DFT results

Task: estimate the WC result for TaTiV2Si2 (P4mm) (remark: doubtful: it includes the strain energy of another functional's geometry).
Answer: energy of mixing ΔE_mix (reference states: TaVSi and TiVSi, both in space group P4/nmm) -17.10 meV/atom